First-principles data

According to DFT (LDA), IrRuZnGa (F-43m) has an electronic DOS in a window of about ±0.2 eV centered on the Fermi energy of 0.905 states/eV per atom and an average vF of 4.439 10⁵ m/s.
According to DFT (LDA), CoNi2CuSn4 (P3m1) has an electronic DOS in a window of about ±0.2 eV centered on the Fermi energy of 0.575 states/eV per atom.